First-principles data

initially bare In0.5Ga0.5As(110), after adsorbing 2.7 Cl per nm², removal of one surface atom as GaCl3(g), 1.46 nm² cell
functional: RPBE//r²SCAN+rVV10
remark: not checked against measurements; a rebuilt layer, which a real surface needn't reach; an upper bound; the alloy is an ordered stand-in
E_removal (easiest site found, any ligands from the surface): 1.44 eV